harmonic transition-state theory on r2SCAN+rVV10//rev-vdW-DF2 run on reaction Ru(PhEt)(chd)* + O* → Ru(PhEt)* + cyclo[CH(O)CH2CH2CHCHCH]* on Ru(0001) precovered with 5.0 O per nm², 1.59 nm² cell, PhEt: ethylbenzene, chd: 1,3-cyclohexadiene (remark: the same calculation in rev-vdW-DF2 missed its lab check on clean surfaces' barriers; the barrier may be too high, as the path starts above the reactants' lowest state; the path may rise further; only an estimate, as no saddle converged; may be too fast, as any rise to the separated fragments isn't counted) finished: log10 of the site-normalized forward rate constant in s⁻¹ at unit coverages, 200 °C = -15.6, log10 of the site-normalized forward rate constant in s⁻¹ at unit coverages, 300 °C = -10.2, log10 of the site-normalized forward rate constant in s⁻¹ at unit coverages, 400 °C = -6.3
harmonic transition-state theory on rev-vdW-DF2 run on reaction Ir(MeCp)(cod)* → Ir(MeCp)* + cod* on Ir(100), cod: 1,5-cyclooctadiene (remark: this method missed its lab check on barriers; the path may rise further; only an estimate, as no saddle converged) finished: log10 k_fwd (s⁻¹) at 200 °C = -2.1, log10 k_fwd (s⁻¹) at 300 °C = 0.6, log10 k_fwd (s⁻¹) at 400 °C = 2.5, log10 of the backward rate constant in site⁻¹ s⁻¹ at 300 °C and unit coverages = -30.5, log10 of the reactive uptake coefficient per gas-surface collision at T = 300 °C = -2.6
harmonic transition-state theory on optB88-vdW//rev-vdW-DF2 run on SiHN(CH3)2* → N(CH3)2* + SiH* on Co/Si-terminated CoSi2(110) (remark: the same calculation in rev-vdW-DF2 missed its lab check on barriers) finished: log10 k_fwd (s⁻¹) at 200 °C = 6.2, log10 k_fwd (s⁻¹) at 300 °C = 7.2, log10 k_fwd (s⁻¹) at 400 °C = 8.0, log10 of the backward rate constant in site⁻¹ s⁻¹ at 300 °C and unit coverages = 3.9
harmonic transition-state theory on rev-vdW-DF2 run on elementary step NH2NH* + * → NH2* + NH* on Rh(100) (remark: this method missed its lab check on barriers) finished: log10 k_fwd (s⁻¹) at 200 °C = 8.7, log10 k_fwd (s⁻¹) at 300 °C = 9.6, log10 k_fwd (s⁻¹) at 400 °C = 10.2, log10 of the backward rate constant in site⁻¹ s⁻¹ at 300 °C and unit coverages = -5.7